DFT results

Formula; Case; Functional; Remark; out-of-plane IR intensity per cell [km/mol]
alpha-cristobalite SiO₂ (101) surface carrying 4.9 × 10¹⁴ single silanols/cm²; "band of the bend of OH bonded to Si (the higher in wavenumber of 2 such; one mode per cell) at the reacting site before the step Hf-O-H* + SiMe3(NMe2) → Hf-O-SiMe3* + HNMe2 (earlier: HfCl4 binds at O-H and loses Cl as HCl, then H2O replaces the grafted group's Cl with OH, releasing HCl (three times)), 1.6 nm² supercell"; rev-vdW-DF2; not checked against measurements; 29